DFT results

[r²SCAN] rock salt TaC, Si at infinite dilution (remark: it replaces Ta; with a chemical potential of -1.38 eV for the replaced atom): enthalpy of solution from the pure element = 1.97 eV
[r²SCAN] ScCo3C (space group Pm-3m), dilute Cu solute (remark: it replaces Co; with a chemical potential of 0.0 eV for the replaced atom): enthalpy of solution from the pure element = 0.65 eV
[r2SCAN+rVV10] SrPdBi (space group Pnma), Al at infinite dilution (remark: it replaces Bi; with a chemical potential of -0.84 eV for the replaced atom): enthalpy of solution from the pure element = -0.19 eV
[r²SCAN] delta-TaN (space group Fm-3m), dilute Rh solute (remark: it replaces Ta; with a chemical potential of -0.6 eV for the replaced atom): enthalpy of solution from the pure element = 1.95 eV
[r²SCAN] hcp Ru (space group P63/mmc), Co at infinite dilution (remark: it replaces Ru): enthalpy of solution from the pure element = 0.62 eV, solution energy referenced to the solute chemical potential at saturation = 0.62 eV, volume change ΔV = -2.3 Å³ per solute atom, magnetic moment of the solute atom = 1.6 μ_B
[r²SCAN] ordered W0.875Mo0.125 (space group Im-3m), Ni at infinite dilution (remark: it replaces Mo; with a chemical potential of -0.02 eV for the replaced atom): enthalpy of solution from the pure element = 1.21 eV
[r²SCAN] Zr3AlC2 MAX phase (space group P63/mmc), Cu at infinite dilution (remark: it replaces Al; with a chemical potential of -0.73 eV for the replaced atom): enthalpy of solution from the pure element = 0.66 eV
[r²SCAN] PrRhIn5 (space group P4/mmm), dilute Mn solute (remark: it replaces Rh; with a chemical potential of -1.67 eV for the replaced atom): enthalpy of solution from the pure element = 0.04 eV
[r²SCAN] MoN (space group P63/mmc), Te at infinite dilution (remark: it replaces Mo; with a chemical potential of 0.0 eV for the replaced atom): enthalpy of solution from the pure element = 5.89 eV
[r²SCAN] CaAg2Ge2 (space group I4/mmm), Mn at infinite dilution (remark: it replaces Ag; with a chemical potential of 0.0 eV for the replaced atom): enthalpy of solution from the pure element = -0.41 eV
[r²SCAN] NiPtZn3Sn2 (space group P63/mmc), Al at infinite dilution (remark: it replaces Sn; with a chemical potential of -0.09 eV for the replaced atom): enthalpy of solution from the pure element = -0.53 eV
[r²SCAN] Heusler Co2MnSi, Ba at infinite dilution (remark: it replaces Mn; with a chemical potential of -1.0 eV for the replaced atom): enthalpy of solution from the pure element = 6.69 eV
[r²SCAN] Al8C3N4 (space group R-3m), dilute Zr substitutional on Al (remark: with a chemical potential of -0.39 eV for the replaced atom): enthalpy of solution from the pure element = -0.80 eV